First-principles data

DFT-PBEsol run on As1 Ga2 Sb1 (#156), (112̄0) face, 6.2 Å thin film finished: surface energy γ = 0.53 J m-2